Simulation summary

## the reaction SiH3CH3* → SiH2CH3* + H* on Si-terminated PtSi(011) (axes b < a < c) precovered with 3.8 CH2CHCH2 per nm², 1.58 nm² cell
RPBE//rev-vdW-DF2 results
remark: not checked against measurements
reaction energy with each species adsorbed separately: -0.54 eV

## CH₃C(CH₂)N* → CH₃C(CH)N* + H* on the Ni/Si-terminated NiSi(010) surface (lattice parameters b < a < c)
optB88-vdW//rev-vdW-DF2 results
remark: not checked against measurements
reaction energy with each species adsorbed separately: 0.17 eV

## CHCHCHCHCHC* → CHCCHCHCHC* + H* on Al/Ru-terminated RuAl(110)
r2SCAN+rVV10//rev-vdW-DF2 results
remark: not checked against measurements; the slab's lower magnetic state isn't used
reaction energy with each species adsorbed separately: -0.60 eV

## otherwise clean InAs(110), reaction C2H5* + H* → C2H6(g) (recombinative desorption) at two bonded surface atoms (In-C2H5 and As-H), 1.57 nm² cell
HSE06-D3(BJ)//r2SCAN+rVV10 results
remark: not checked against measurements
ΔE to the non-interacting products (reaction energy): -0.38 eV
ΔEr to the adsorbed product state, prior to desorption: -0.74 eV
desorption energy E_des (gaseous product): 0.36 eV

## Ge(001)-(2×1) with all other surface sites capped by Cl, reaction GeCl2(g) → GeCl2* (addition to dangling bonds; the Ge atom bridges the two sites) at the two atoms of one dimer (bare Ge and bare Ge), periodic surface cell, 2.56 nm²
HSE06-D3(BJ)//r2SCAN+rVV10 results
remark: not checked against measurements
reaction energy with the separated reactants as the zero of energy, to the product: -1.25 eV

## glassy ZrO₂, reaction Zr-O + HBr → Zr-Br + H-O of one molecule with one Zr-O bond, single representative site, r(Zr–O) = 2.38 Å, 6 O on the attacked Zr, 4 Zr on the leaving O, angles to the bond 86°/92°/92°
r2SCAN on r2SCAN+rVV10 geometries results
remark: the same calculation in r2SCAN+rVV10 missed its lab check on reaction energies; a learned potential made the glass; other bonds change too; the search is unsure in glasses with a metal; the molecule falls apart with no barrier
ΔEr with respect to the isolated gas molecule and the empty glass host (exothermic if < 0): 2.32 eV

## decomposition of surface-bound CHNH₂ to surface-bound NH₂ and CH on aluminum-terminated Ni₂Al₃(101̄1)
optB88-vdW//rev-vdW-DF2 results
remark: not checked against measurements
reaction energy with each species adsorbed separately: -2.09 eV

## the reaction Ni(PF3)* → Ni* + PF3* on Ni-terminated δ-Ni2Si(100) (axes b < a < c) precovered with 1.9 PF3 per nm², 1.05 nm² cell
RPBE//rev-vdW-DF2 results
remark: this method puts whole depositions too far uphill
reaction energy with each species adsorbed separately: 0.11 eV

## SiI₂N(CH₃)₂* → SiIN(CH₃)₂* + I* on Si/Ti-terminated Ti₅Si₃(0001)
r2SCAN+rVV10//rev-vdW-DF2 results
remark: not checked against measurements; run without spin, with rev-vdW-DF2's change with spin added; the program warned about an electronic state
reaction energy with each species adsorbed separately: -1.36 eV

## the reaction SiCl3N(CH3)2* → N(CH3)2* + SiCl3* on Mo/Si-terminated tetragonal MoSi2(110)
optB88-vdW//rev-vdW-DF2 results
remark: not checked against measurements
reaction energy with each species adsorbed separately: -0.07 eV

## amorphous LaAlO3, reaction La-O + H2 → La-H + H-O of one molecule with one La-O bond, at one 2.22 Å bond picked for a low product, with the attacked La bonded to 6 O, and the leaving O to 3 La at angles of 118° and 127° to the bond
rev-vdW-DF2 on r2SCAN+rVV10 geometries results
remark: the same calculation in r2SCAN+rVV10 missed its lab check on reaction energies; a learned potential made the glass; the search is unsure in glasses with a metal; the attacked bond doesn't fully break
ΔEr with respect to the isolated gas molecule and the empty glass host (exothermic if < 0): -0.03 eV

## adsorbed AlH(CH₃)₂I splitting into adsorbed AlH(CH₃)I and CH₃ on θ-CuAl₂(101) (Al/Cu-terminated)
optB88-vdW//rev-vdW-DF2 results
remark: this method puts whole depositions too far uphill; a bond is so stretched that an adsorbate may be little more than its pieces
reaction energy with each species adsorbed separately: 0.01 eV

## cyclo[CH(SiI₃)CHCHCHCH](ads) → Cp(ads) + SiI₃(ads) on Si-terminated ZrSi₂(021), axes c < a < b
rev-vdW-DF2 results
remark: not checked against measurements
reaction energy with each species adsorbed separately: -0.66 eV

## elementary step *SiFI₃ → *SiFI₂ + *I on the Si/Ti-terminated (131) facet of TiSi₂ (C54 structure, a < b < c)
optB88-vdW//rev-vdW-DF2 results
remark: not checked against measurements; an adsorbate has partly split; close to its periodic image, so may depend on the cell's size
reaction energy with each species adsorbed separately: -1.39 eV

## formation of cyclo[CCH₂CH₂CCHCH₂CHCH]* and H* from cyclo[CCH₂CH₂CHCHCHCH₂CH]* on the Ir(100) facet
RPBE//rev-vdW-DF2 results
remark: not checked against measurements
reaction energy with each species adsorbed separately: -0.08 eV

## reaction H2* → 2 H* on Si-terminated CoSi2(111) precovered with 10.8 H per nm², cell cross-section 1.12 nm^2
RPBE//rev-vdW-DF2 results
remark: not checked against measurements
reaction energy with each species adsorbed separately: -0.38 eV

## ALD surface step BH₃* + F* → BH₂* + HF* on Mo(321) with 10.8 nm⁻² of preadsorbed F, cell cross-section 1.11 nm^2
r2SCAN+rVV10//rev-vdW-DF2 results
remark: not checked against measurements; the layer rearranges into a higher form than its reference, and a lower one may exist
reaction energy with each species adsorbed separately: 0.84 eV

## elementary step SiH₃CH₃* → CH₃* + SiH₃* on CoSi(100) (Co/Si termination) precovered with 1.3 N,N'-diisopropylacetamidinate per nm², 1.56 nm² cell, iPr-amd: N,N'-diisopropylacetamidinate
rev-vdW-DF2 results
remark: not checked against measurements; it may split as it lands
reaction energy with each species adsorbed separately: -0.19 eV

## the reaction Ta(CH3O)5(NH)* → Ta(CH3OH)(CH3O)4N* on N-terminated ε-TaN(10-11)
r2SCAN+rVV10//rev-vdW-DF2 results
remark: this method puts whole depositions too far uphill
reaction energy with each species adsorbed separately: 0.65 eV

## elementary step Al(CH₃)₂I* → Al(CH₃)₂* + I* on the Al/Cu-terminated η2-CuAl(001) surface, with cell axes ordered b < c < a
optB88-vdW//rev-vdW-DF2 results
remark: this method puts whole depositions too far uphill
reaction energy with each species adsorbed separately: 0.05 eV

## Si₃N₄ (amorphous, surface NH₂: 4.3 nm⁻², surface NH: 4.3 nm⁻²), etch step (*N)Si(OH)3 + H2O(g) → *NH + Si(OH)4(g) (H2O breaking the last Si-N back bond, with a neighbouring group of the surface as the proton's relay; once the site has reacted with 2 H2O), surface Si with pre-reaction bonds to O of 1.63, 1.64 and 1.64 Å and to N of 1.71 Å, of which the 1.71 Å one breaks, lateral cell area 1.16 nm²
rev-vdW-DF2//r2SCAN+rVV10 results
remark: not checked against measurements; its edge-sharing tetrahedra may be unusually reactive; one patch of a glass that a learned potential made; one site of one small amorphous model; the surface is metastable, as it has a lower form
reaction energy from separated reactants to separated products: 0.74 eV
adsorbed product complex energy with respect to the isolated reactants: -0.38 eV

## F-terminated Si(100)-(2×1), one F per dimer atom, etch step F(g) → F (on the site's own Sn), with the surface's Si-Si parted, and Si-F formed, and Sn-F parted (the first reaction of F• near the Sn-Si back bond of (*Si)SnF3; once the site has reacted with 2 F2; Sn in place of the reacting Si atom), 1.18 nm^2 surface supercell
rev-vdW-DF2//r2SCAN+rVV10 results
remark: not checked against measurements
reaction energy with the separated reactants as the zero of energy: -3.80 eV

## amorphous SiO₂ with a surface OH concentration of 4.1 per nm², reaction O-H* + O-GeI3* → (O)2GeI2* + HI (later ligand exchange; following O-H* + GeI4 → O-GeI3* + HI; the grafted Ge is bonded to one O of the surface), periodic surface cell, 1.45 nm²
r2SCAN+rVV10 results
remark: not checked against measurements; one patch of a glass that a learned potential made
ΔE to the non-interacting products (reaction energy): 1.08 eV
ΔEr to the adsorbed product state, prior to desorption: 0.75 eV
desorption energy E_des (gaseous product): 0.33 eV

## LaF₃(0001) slab, ligand transfer F* + SiHCl3 → Cl* + SiHFCl2, which hands Cl to a top La atom (originally bonded to 9 F), 1.33 nm^2 surface supercell
HSE06-D3(BJ)//r2SCAN+rVV10 results
remark: not checked against measurements; other bonds change too
ΔE_rxn from the most strongly bound state found to the separated products: 0.78 eV